Calculated properties

crystal; space group; system; method; cell volume per atom [Å^3/atom]
CsKRhF₆; P3m1; -; GGA-PBEsol; 17
Cs₂MoI₃Br₃; P3̄m1; -2% (0001) biaxial strain; GGA-PBEsol; 36